Relaxed structures from a DFT study of N on C's site at the C core of the 30° Shockley partial in SiC (F-43m)

They can include metastable forms and reference structures, such as a clean host or a free molecule. Learned potentials proposed many of the starting structures, and made any amorphous part.

The defect in the dipole's cell (C287NSi288, net moment 0.9 μB), relaxed in r2SCAN:
576
Lattice="16.4965 -15.1155 0.7512 15.6266 15.1155 -0.6638 0 0 12.3218" pbc="T T T"
C 9.608 7.229 -0.275
Si 20.341 5.347 -0.169
C 20.325 7.232 -0.173
Si 11.404 7.853 -0.192
Si 22.095 7.86 -0.228
C 11.424 9.749 -0.171
Si 13.271 2.822 -0.094
C 13.22 4.708 -0.146
C 18.573 4.716 -0.127
Si 15.002 5.335 -0.125
C 14.986 7.223 -0.135
Si 16.765 7.848 -0.13
C 16.772 9.736 -0.104
Si 13.219 10.37 -0.109
Si 18.547 10.359 -0.122
C 18.573 12.245 -0.069
Si 11.67 0.297 0.04
C 13.27 12.262 -0.038
Si 15.067 12.898 -0.018
C 9.964 -0.376 0.115
Si 10.017 -2.239 0.225
Si 20.632 -2.188 0.177
C 22.521 -5.334 0.316
C 24.322 -2.759 0.332
Si 8.249 -4.82 0.368
Si 24.314 -4.681 0.385
N 8.262 -2.994 0.355
C 6.471 -5.372 0.454
Si 4.702 -2.234 0.55
Si 26.149 -2.173 0.651
C 4.741 -0.342 0.662
Si 3.049 0.319 0.747
C 31.685 -0.322 0.845
Si 29.929 0.318 0.897
C 3.241 2.207 0.916
C 26.305 -0.284 0.954
Si 5.062 2.818 0.976
Si 26.523 2.896 1.137
C 5.101 4.709 1.059
C 26.545 4.77 1.17
Si 6.906 5.319 1.189
Si 8.709 7.873 1.239
C 7.384 -0.53 1.252
C 8.784 2.139 1.317
C 24.752 2.35 1.256
C 10.524 4.699 1.325
Si 22.993 5.388 1.286
C 22.983 7.261 1.296
Si 10.567 2.809 1.384
Si 21.27 2.844 1.399
C 15.902 4.71 1.423
C 21.235 4.731 1.363
Si 12.313 5.333 1.378
Si 17.676 5.337 1.414
C 12.304 7.225 1.362
C 17.658 7.223 1.405
Si 14.092 7.85 1.403
Si 19.431 7.847 1.38
C 14.106 9.741 1.43
C 19.432 9.73 1.399
Si 15.891 10.368 1.447
C 23.087 -0.308 1.488
Si 19.599 0.318 1.547
C 14.177 2.194 1.469
C 19.515 2.205 1.462
Si 15.95 2.823 1.47
C 15.936 12.259 1.509
Si 17.72 12.894 1.499
C 12.52 -0.327 1.618
C 17.843 -0.318 1.58
Si 9.007 0.271 1.578
Si 14.281 0.308 1.581
Si 24.727 0.529 1.591
C 14.403 -12.902 1.694
Si 16.187 -12.271 1.674
C 16.232 -10.382 1.733
Si 18.019 -9.754 1.745
Si 16.223 -4.719 1.74
C 16.171 -2.835 1.688
Si 12.61 -2.207 1.702
Si 17.943 -2.204 1.683
Si 12.692 -9.736 1.781
C 12.691 -7.855 1.8
C 18.033 -7.865 1.767
Si 14.468 -7.231 1.768
Si 19.822 -7.239 1.801
C 14.446 -5.348 1.755
C 19.812 -5.348 1.781
Si 10.895 -4.738 1.817
Si 21.599 -4.712 1.828
C 10.83 -2.855 1.772
C 21.557 -2.823 1.761
Si 23.334 -2.159 1.783
C 23.416 -7.887 1.918
Si 9.133 -7.243 1.894
C 9.117 -5.354 1.902
Si 7.347 -2.295 1.864
C 25.221 -5.33 1.962
Si 5.572 -4.77 2.016
C 5.6 -2.898 2.03
Si 27.026 -4.726 2.11
Si 5.795 0.27 2.122
C 27.067 -2.832 2.186
Si 28.884 -2.215 2.262
C 2.192 -0.327 2.279
Si 0.442 0.316 2.328
C 29.031 -0.321 2.416
Si 27.297 0.325 2.504
C 5.994 2.145 2.506
C 27.379 2.228 2.646
Si 25.659 5.389 2.731
Si 7.819 2.745 2.783
Si 23.89 2.948 2.824
C 7.814 4.662 2.764
C 23.876 4.803 2.815
Si 9.607 5.321 2.839
C 9.608 7.228 2.806
C 22.163 2.226 2.939
C 13.218 4.707 2.935
Si 20.34 5.347 2.912
C 14.987 7.224 2.945
C 20.323 7.23 2.907
Si 11.403 7.855 2.889
Si 22.092 7.864 2.855
C 11.421 9.752 2.911
Si 22.222 0.332 3.038
C 11.481 2.184 2.966
C 16.854 2.197 3.02
Si 13.266 2.819 2.989
Si 18.617 2.829 2.996
C 18.573 4.715 2.953
Si 15.001 5.334 2.956
Si 16.767 7.849 2.951
C 16.778 9.74 2.975
Si 13.216 10.371 2.973
Si 18.557 10.364 2.959
C 13.261 12.264 3.046
C 18.605 12.256 3.006
C 15.188 -0.322 3.125
C 20.485 -0.31 3.115
Si 11.588 0.306 3.136
Si 16.943 0.31 3.107
Si 15.058 12.897 3.065
C 17.062 -12.905 3.203
Si 18.858 -12.275 3.215
C 13.501 -2.841 3.242
C 18.853 -2.833 3.247
Si 15.269 -2.206 3.214
C 9.79 -0.343 3.218
Si 13.53 -12.264 3.254
C 13.568 -10.375 3.306
C 18.907 -10.386 3.285
Si 20.703 -9.763 3.34
Si 15.348 -9.748 3.283
C 15.355 -7.861 3.305
Si 17.137 -7.234 3.304
C 11.783 -5.355 3.342
C 17.121 -5.348 3.289
Si 13.554 -4.723 3.295
Si 18.902 -4.719 3.304
Si 9.948 -2.213 3.322
Si 20.628 -2.195 3.262
C 10.029 -7.856 3.408
C 20.723 -7.868 3.355
Si 11.804 -7.234 3.351
Si 22.517 -7.238 3.43
C 22.523 -5.33 3.396
C 8.184 -2.822 3.439
C 24.332 -2.749 3.408
C 6.454 -5.375 3.537
Si 8.214 -4.739 3.46
Si 24.318 -4.677 3.464
Si 4.768 -2.243 3.63
Si 26.179 -2.185 3.729
C 4.949 -0.353 3.718
Si 3.145 0.304 3.81
C 31.657 -0.323 3.931
C 26.421 -0.316 4.046
Si 29.907 0.319 3.988
Si 24.773 0.527 3.955
C 3.263 2.196 3.99
Si 5.075 2.809 4.05
C 5.106 4.705 4.131
Si 26.537 2.905 4.222
C 24.781 2.344 4.341
C 26.549 4.776 4.251
Si 6.908 5.319 4.265
Si 8.709 7.873 4.319
C 8.751 2.127 4.417
C 10.517 4.693 4.408
C 21.233 4.73 4.444
Si 22.991 5.389 4.374
C 12.302 7.223 4.442
C 22.981 7.258 4.376
C 14.181 2.195 4.547
C 19.511 2.205 4.542
Si 10.554 2.798 4.472
Si 15.952 2.823 4.549
Si 21.266 2.845 4.482
C 15.903 4.71 4.503
Si 12.311 5.329 4.459
Si 17.676 5.336 4.494
C 17.656 7.221 4.486
Si 14.091 7.849 4.482
Si 19.429 7.845 4.46
C 14.107 9.74 4.509
C 19.428 9.727 4.484
Si 15.892 10.367 4.525
C 23.197 -0.272 4.594
Si 14.285 0.309 4.643
Si 19.587 0.318 4.637
C 15.938 12.259 4.583
Si 17.724 12.895 4.57
C 12.531 -0.328 4.667
C 17.835 -0.319 4.665
C 14.396 -12.901 4.775
Si 16.181 -12.27 4.755
C 16.23 -10.38 4.814
Si 18.017 -9.751 4.825
C 18.033 -7.862 4.847
Si 14.467 -7.229 4.85
C 14.445 -5.346 4.837
Si 16.221 -4.719 4.821
C 10.854 -2.857 4.836
C 16.168 -2.835 4.769
C 21.574 -2.81 4.841
Si 12.611 -2.211 4.775
Si 17.939 -2.204 4.764
Si 8.932 0.266 4.827
Si 12.694 -9.732 4.863
C 12.691 -7.852 4.882
Si 19.823 -7.235 4.882
C 19.816 -5.343 4.861
Si 10.891 -4.737 4.886
Si 21.605 -4.705 4.908
Si 23.363 -2.141 4.871
C 23.417 -7.887 4.996
Si 9.134 -7.249 4.961
C 9.124 -5.38 4.957
C 25.219 -5.33 5.043
Si 5.57 -4.772 5.105
Si 7.333 -2.293 5.108
Si 27.024 -4.727 5.195
C 5.579 -2.904 5.152
C 27.062 -2.833 5.28
C 2.204 -0.325 5.324
Si 28.877 -2.209 5.351
Si 0.45 0.316 5.385
Si 5.721 0.294 5.372
C 29.007 -0.314 5.519
Si 27.25 0.338 5.604
C 5.957 2.177 5.607
C 7.34 -0.49 5.683
C 27.378 2.234 5.732
C 7.808 4.673 5.846
Si 25.655 5.39 5.813
Si 7.799 2.763 5.872
Si 23.895 2.906 5.893
C 23.88 4.78 5.89
Si 9.605 5.324 5.92
C 9.608 7.23 5.886
Si 22.09 7.857 5.934
C 11.499 2.186 6.043
C 22.16 2.227 6.014
C 13.222 4.711 6.015
C 18.571 4.713 6.034
Si 15.002 5.336 6.036
Si 20.338 5.344 5.992
C 14.986 7.224 6.026
C 20.321 7.225 5.988
Si 16.765 7.848 6.031
Si 11.404 7.854 5.969
C 11.425 9.749 5.99
Si 18.547 10.36 6.039
Si 22.256 0.343 6.101
C 16.852 2.196 6.102
Si 13.272 2.825 6.067
Si 18.615 2.828 6.078
C 16.772 9.736 6.057
Si 13.22 10.371 6.052
C 18.572 12.246 6.092
C 13.271 12.262 6.123
Si 15.069 12.898 6.144
C 15.173 -0.32 6.209
C 20.502 -0.304 6.179
Si 11.669 0.302 6.202
Si 16.935 0.31 6.189
C 17.065 -12.905 6.277
Si 13.528 -12.264 6.338
Si 18.861 -12.275 6.29
C 13.499 -2.836 6.327
C 18.856 -2.832 6.325
Si 15.265 -2.204 6.297
Si 20.631 -2.188 6.337
C 9.975 -0.362 6.277
C 13.567 -10.374 6.387
C 18.908 -10.386 6.36
Si 20.705 -9.767 6.416
Si 15.347 -9.748 6.365
C 15.356 -7.861 6.385
C 20.723 -7.871 6.434
Si 11.798 -7.229 6.434
Si 17.137 -7.233 6.384
C 11.775 -5.349 6.425
C 17.122 -5.347 6.369
Si 13.549 -4.719 6.377
Si 18.903 -4.718 6.384
Si 9.991 -2.248 6.392
C 10.022 -7.849 6.493
Si 22.517 -7.241 6.509
C 22.521 -5.333 6.477
Si 8.251 -4.815 6.53
Si 24.314 -4.681 6.546
C 8.274 -2.994 6.525
C 24.322 -2.759 6.492
C 6.463 -5.392 6.616
Si 4.705 -2.233 6.712
Si 26.149 -2.173 6.812
C 4.736 -0.339 6.822
Si 3.049 0.319 6.908
C 31.686 -0.322 7.007
C 26.305 -0.283 7.115
Si 29.93 0.318 7.058
C 3.239 2.209 7.077
Si 5.059 2.822 7.137
C 5.1 4.713 7.22
Si 26.523 2.897 7.299
C 26.544 4.771 7.333
Si 6.906 5.321 7.349
C 7.37 -0.501 7.425
C 24.752 2.35 7.417
Si 22.993 5.386 7.447
Si 8.709 7.874 7.4
C 8.785 2.146 7.478
Si 10.568 2.812 7.543
C 10.525 4.703 7.486
C 21.235 4.729 7.524
Si 12.314 5.334 7.539
C 12.304 7.226 7.523
C 22.983 7.256 7.457
Si 19.43 7.847 7.539
C 23.087 -0.308 7.649
C 14.179 2.195 7.63
C 19.514 2.204 7.623
Si 15.951 2.823 7.631
Si 21.27 2.843 7.56
C 15.902 4.71 7.584
Si 17.676 5.336 7.574
C 17.657 7.222 7.566
Si 14.092 7.851 7.564
C 14.107 9.742 7.592
C 19.431 9.73 7.561
Si 15.892 10.368 7.608
C 17.843 -0.319 7.741
Si 9.003 0.273 7.73
Si 14.281 0.309 7.742
Si 19.599 0.318 7.709
C 15.938 12.259 7.672
Si 17.723 12.894 7.661
Si 16.187 -12.271 7.835
C 16.171 -2.835 7.849
Si 17.942 -2.204 7.844
C 12.524 -0.325 7.779
Si 24.727 0.529 7.752
C 14.403 -12.902 7.855
C 16.232 -10.382 7.894
Si 18.019 -9.754 7.906
Si 12.691 -9.735 7.943
C 18.033 -7.865 7.928
Si 14.467 -7.23 7.929
C 14.445 -5.347 7.916
C 19.812 -5.348 7.942
Si 16.222 -4.719 7.901
C 10.854 -2.852 7.944
C 21.557 -2.823 7.922
Si 12.613 -2.208 7.867
Si 23.333 -2.159 7.944
C 12.69 -7.854 7.961
Si 19.822 -7.239 7.962
Si 10.89 -4.733 7.979
Si 21.599 -4.712 7.988
Si 7.357 -2.3 8.005
C 23.417 -7.886 8.079
Si 9.134 -7.246 8.059
C 9.123 -5.376 8.074
C 25.221 -5.33 8.123
Si 5.574 -4.767 8.168
C 5.592 -2.894 8.202
Si 27.026 -4.726 8.27
C 27.067 -2.832 8.347
Si 5.799 0.276 8.277
Si 28.884 -2.215 8.423
C 2.193 -0.327 8.442
Si 0.443 0.315 8.49
C 29.032 -0.32 8.577
Si 27.297 0.325 8.665
C 5.989 2.152 8.668
C 27.379 2.228 8.807
Si 7.816 2.747 8.94
C 7.814 4.663 8.925
Si 25.659 5.39 8.896
Si 23.89 2.948 8.986
C 23.876 4.803 8.977
Si 9.607 5.322 8.999
C 9.608 7.229 8.967
Si 11.403 7.855 9.05
Si 22.092 7.863 9.011
C 11.481 2.184 9.126
C 22.163 2.226 9.1
Si 13.266 2.82 9.149
C 13.218 4.707 9.096
C 18.573 4.715 9.114
Si 15.001 5.335 9.116
Si 20.34 5.347 9.072
C 14.987 7.224 9.106
C 20.323 7.23 9.068
Si 16.768 7.85 9.111
C 16.779 9.74 9.137
C 11.421 9.752 9.072
Si 13.216 10.372 9.134
Si 18.558 10.364 9.118
Si 22.222 0.332 9.199
C 16.854 2.197 9.182
Si 18.617 2.829 9.157
C 13.262 12.264 9.207
C 18.609 12.257 9.174
Si 15.058 12.897 9.226
C 15.189 -0.322 9.287
C 20.485 -0.31 9.276
Si 11.589 0.305 9.292
Si 16.944 0.311 9.268
C 17.062 -12.905 9.364
Si 13.53 -12.264 9.415
Si 18.857 -12.274 9.376
C 18.907 -10.385 9.447
Si 15.348 -9.748 9.444
C 17.121 -5.348 9.45
C 13.506 -2.841 9.409
C 18.854 -2.833 9.408
Si 15.272 -2.205 9.378
Si 20.628 -2.195 9.423
C 9.791 -0.344 9.376
C 13.568 -10.375 9.466
Si 20.703 -9.763 9.501
C 15.356 -7.861 9.465
C 20.723 -7.867 9.517
Si 11.804 -7.233 9.514
Si 17.137 -7.234 9.465
C 11.784 -5.355 9.506
Si 13.555 -4.722 9.457
Si 18.903 -4.719 9.465
Si 9.949 -2.214 9.471
C 10.029 -7.855 9.577
Si 22.517 -7.238 9.591
C 22.523 -5.33 9.557
Si 8.214 -4.738 9.61
Si 24.318 -4.677 9.625
C 8.182 -2.819 9.634
C 24.332 -2.749 9.569
C 6.455 -5.375 9.695
Si 4.772 -2.244 9.785
Si 26.179 -2.185 9.89
C 4.953 -0.354 9.88
Si 3.147 0.304 9.971
C 31.657 -0.323 10.093
Si 29.908 0.318 10.149
Si 24.773 0.528 10.116
C 26.421 -0.316 10.207
C 3.264 2.196 10.151
Si 5.076 2.809 10.21
C 5.107 4.705 10.294
Si 26.538 2.904 10.383
C 26.55 4.775 10.413
Si 6.908 5.319 10.426
C 24.782 2.344 10.503
Si 22.992 5.391 10.534
C 22.982 7.263 10.537
Si 8.709 7.873 10.48
C 8.749 2.123 10.579
Si 10.553 2.796 10.63
Si 21.266 2.846 10.643
C 10.516 4.691 10.569
C 21.233 4.732 10.605
Si 12.31 5.328 10.619
C 12.302 7.222 10.603
C 17.657 7.222 10.647
Si 14.091 7.848 10.643
Si 19.43 7.846 10.619
C 19.43 9.728 10.645
C 14.18 2.194 10.708
C 19.511 2.206 10.703
Si 15.952 2.823 10.71
C 15.902 4.71 10.664
Si 17.676 5.336 10.654
C 14.107 9.74 10.67
Si 15.892 10.367 10.686
C 15.938 12.259 10.745
Si 17.723 12.895 10.731
C 12.529 -0.33 10.827
C 17.836 -0.319 10.826
C 23.197 -0.272 10.755
Si 14.285 0.308 10.804
Si 19.588 0.318 10.798
C 14.396 -12.901 10.936
Si 16.182 -12.27 10.916
C 16.17 -2.835 10.932
Si 12.615 -2.21 10.937
Si 17.941 -2.204 10.926
C 16.23 -10.381 10.975
Si 18.018 -9.751 10.986
Si 12.695 -9.733 11.024
C 12.693 -7.853 11.044
C 18.033 -7.862 11.008
Si 14.469 -7.23 11.011
Si 19.823 -7.235 11.043
C 14.447 -5.347 10.999
C 19.816 -5.343 11.022
Si 10.898 -4.74 11.047
Si 16.223 -4.719 10.983
C 10.842 -2.86 11.003
C 21.574 -2.81 11.002
Si 23.363 -2.141 11.032
Si 8.935 0.265 10.975
Si 9.133 -7.245 11.126
C 9.118 -5.357 11.129
Si 21.605 -4.705 11.069
C 23.417 -7.887 11.157
C 25.219 -5.33 11.204
Si 7.331 -2.288 11.25
Si 5.569 -4.776 11.256
C 5.596 -2.908 11.323
Si 27.024 -4.727 11.356
C 27.062 -2.833 11.441
Si 28.877 -2.209 11.512
C 2.205 -0.325 11.486
Si 0.451 0.316 11.546
Si 5.723 0.286 11.531
C 29.007 -0.314 11.68
Si 27.25 0.338 11.765
C 5.963 2.168 11.767
C 7.348 -0.513 11.85
C 27.379 2.232 11.893
Si 7.799 2.761 12.033
C 7.808 4.671 12.008
Si 25.656 5.39 11.974
Si 23.895 2.907 12.054
C 23.88 4.782 12.051
Si 9.605 5.323 12.081
C 11.493 2.179 12.204
C 22.16 2.227 12.175
Si 18.616 2.829 12.239
C 20.502 -0.304 12.34
Si 16.935 0.31 12.35
Si 22.256 0.343 12.262
C 16.852 2.197 12.263
C 17.065 -12.905 12.438
C 15.172 -0.321 12.37
Si 13.529 -12.265 12.499
Si 18.862 -12.276 12.45
C 13.568 -10.375 12.548
C 18.909 -10.387 12.522
Si 15.348 -9.749 12.526
C 15.357 -7.862 12.546
Si 17.138 -7.234 12.545
C 17.123 -5.348 12.53
Si 13.553 -4.721 12.537
Si 18.904 -4.718 12.545
C 13.497 -2.837 12.488
C 18.857 -2.831 12.487
Si 15.267 -2.205 12.458
Si 20.705 -9.768 12.578
C 20.724 -7.871 12.596
Si 11.802 -7.232 12.594
C 11.778 -5.351 12.586
C 10.022 -7.846 12.654
Si 22.517 -7.241 12.671
